Calculated properties

compound & symmetry & method & remark & maximum zone-center phonon frequency (no LO-TO splitting) [1/cm] \\
\hline
Bi₂SbS₄ & Imma, no. 74 & HSE06 & without LO-TO splitting & 276 \\
Zr2CrN & P63/mmc & PET-OMat-S (machine-learned potential) & not the ground state; without LO-TO splitting & 475 \\
La4Ir3Ge & Pmm2 & MACE-MPA-0 (machine-learned potential) & without LO-TO splitting & 172 \\
ordered Cd₀.₂₅Zn₀.₇₅Se₀.₇₅Te₀.₂₅ & R3m, no. 160 & MACE-MPA-0 (machine-learned potential) & without LO-TO splitting & 221 \\
Cd₂GeS₄ & I4̄2m, no. 121 & PBEsol & without LO-TO splitting & 393 \\
VNi₆Ge₆ & P6/mmm, no. 191 & r2SCAN & without LO-TO splitting & 362 \\
Mn₄SiC₂As & P6̄m2, no. 187 & LDA & not the ground state; doubtful; without LO-TO splitting & 662 \\
YLuP & P4/nmm & PET-OMAD-S (machine-learned potential) & without LO-TO splitting & 247 \\